Computed values

Within SevenNet-l3i5+D3(BJ) (machine-learned potential), HfSn4S8Se2 [C2/m] (-1.5% (001) biaxial strain) is found to have a V/N of 22.6 A^3/atom.
YFe4Cu3O12 [Im-3] (++−− spin pattern) was studied in mBEEF, where its net magnetization equals 0.00 μ_B/atom.
silicon (Si) [C2/m] ((010) biaxial strain, ε∥ = +3.6%, ε⊥ = 0) was studied in HSE06, where its calculated band-gap energy equals 1.21 eV. In the lab, unstrained Si (diamond structure, Fd-3m) shows a band gap of 1.12 eV.
Ru2NiAl3 [P4/mmm] was studied in PBEsol, where its reflectance R at λ = 589 nm equals 45.17 %, its index of refraction n for 589 nm light equals 2.404, its extinction coefficient κ (λ = 589 nm) equals 2.439, its index of refraction n for 193 nm light equals 2.461 and its extinction coefficient κ (λ = 193 nm) equals 1.597.
C14H10N4O4 [P-1] (under 2 GPa) was studied in HSE06+D3, where its calculated minimum vertical band gap equals 4.160 eV.
Cd2FeHgTe4 [Pmm2] was studied in PBEsol, where its calculated band-gap energy equals 0.00 eV.
Within PBEsol, Ti5Mo4Ir [P4/mmm] (remark: without LO-TO splitting) is found to have a maximum zone-center phonon frequency (no LO-TO splitting) of 318 cm-1.
Within OFR2, Mn3Ga2Si [Cmmm] (at the lattice parameters of Mn3Al2Si) is found to have a near-Fermi-level density of states (DOS, window half-width ≈ 0.2 eV) of 0.474 states/eV per atom, a spin polarization near EF of -29.67 % and a max. atomic spin moment ms of 2.490 Bohr magnetons.
IrGe [Pnma] was studied in LDA, where its near-Fermi-level density of states (DOS, window half-width ≈ 0.2 eV) equals 0.542 states/eV per atom.
Within HSE06+D3, Te2Se [P63mc] (+3% uniaxial strain along [0001]) is found to have a conduction-band effective mass of 0.12 m_e.
Ba3CaRu2O9 [P-3m1] was studied in OFR2, where its E_f equals -2.23 eV/atom.
Within EV93, Li2AgF3 [P-3m1] (at 4.5 GPa) is found to have an E_onset (α = 10 μm⁻¹) of 4.232 eV, a reflectance R at λ = 589 nm of 7.325 %, an index of refraction n for 589 nm light of 1.742, an extinction coefficient κ (λ = 589 nm) of 0.000, an index of refraction n for 193 nm light of 1.587 and an extinction coefficient κ (λ = 193 nm) of 0.714.
Within r2SCAN+rVV10, InB3N4 [Cm] is found to have a bulk modulus B0 of 154 GPa.
RhCo7 [P-6m2] (+1.2% (11-20) biaxial strain) was studied in r2SCAN, where its V/N equals 11.3 A^3/atom.
Ti2NbAl5 [I4/mmm] was studied in TM, where its E_f equals -0.41 eV/atom.
NiPdAuZn3 [I4/mmm] (+1.5% biaxial strain in the (110) plane) was studied in HSEsol, where its near-Fermi-level density of states (DOS, window half-width ≈ 0.4 eV) equals 0.234 states/eV per atom.
Fe2Co5Ni [I4/mmm] was studied in EAM (force field), where its softest optical mode frequency at q = 0 (negative if unstable) equals 107.8 cm-1.
Within PET-OMat-S (machine-learned potential), YTa4Mn5 [P4/mmm] is found to have an elastic stiffness constant C44 of 54.52 GPa, an isotropic Poisson ratio (VRH) of 0.307, a speed of sound (longitudinal, polycrystalline) of 4.737 km s⁻¹, a polycrystalline transverse sound velocity of 2.500 km s⁻¹ and a Debye temperature from elastic constants of 336.3 K.
Zn3Hg3Se5Te [C2/m] was studied in r2SCAN, where its V/N equals 23.0 A^3/atom.
Within OFR2, Y4ScP5 [I4/m] is found to have a near-Fermi-level density of states (DOS, window half-width ≈ 0.2 eV) of 0.101 states/eV per atom.
W3Ta2TiAl2 [Pm] was studied in PBEsol, where its calculated band-gap energy equals 0.00 eV.
Within vdW-DF-C09, BaPbHgO2I2 [Cm] is found to have an E_f of -1.61 eV/atom.
Rb2LiAlH6 [Fm-3m] was studied in PBEsol, where its E_onset (α = 10 μm⁻¹) equals 4.681 eV, its reflectance R at λ = 589 nm equals 12.35 %, its index of refraction n for 589 nm light equals 2.083, its extinction coefficient κ (λ = 589 nm) equals 0.000, its index of refraction n for 193 nm light equals 1.375 and its extinction coefficient κ (λ = 193 nm) equals 1.941.
Within PBEsol, Ti2PtNiSi2 [R3m] (+1.2% uniaxial strain along [11-20]) is found to have a median photon energy of the optical transitions of 2.650 eV, a total energy per atom referenced to zero strain of 1.392 meV atom⁻¹ and a σ (uniaxial, tension positive) of 2.571 GPa.
RbGaHf2O6 [P4/mmm] (under 5 GPa) was studied in r2SCAN, where its volume strain εV equals -2.900 %.
BaSrBi4O8 [Cm] was studied in LDA (remark: doubtful: it includes the strain energy of another functional's geometry), where its E_f equals -1.94 eV/atom.
Within PBEsol, Mn4AgAl5 [P4/mmm] is found to have a crystal density of 5.757 g/cm3, a ⟨dNN⟩ of 2.580 Å, a unit cell dimension a of 2.754 Å, a unit-cell edge length c of 17.59 Å and an average distance from the Ag site to its 12 nearest neighbors of 2.826 Å.
Within r2SCAN+D3(BJ), MgCdSe2 [Amm2] (at the lattice parameters of MgCdTe2) is found to have a hole effective mass (harmonic mean over directions) of 1.657 m_e.
In6P4AsSb [P3m1] (-3% biaxial strain in the (0001) plane) was studied in rMS-RPBEl, where its calculated band-gap energy equals 0.00 eV.
Within HISS, HgVS2 [Pmc21] ((100)-layered antiferromagnetic order) (remark: doubtful: it includes the strain energy of another functional's geometry) is found to have a ΔE with respect to the FM-initialized state of -2.33 meV per V atom.
Within DD-r2SCANH, CS2 [Cmce] (at 1 GPa) is found to have a calculated band-gap energy of 5.04 eV.
V2CuZn [Ama2] was studied in SevenNet-0 (machine-learned potential), where its V/N equals 13.4 A^3/atom.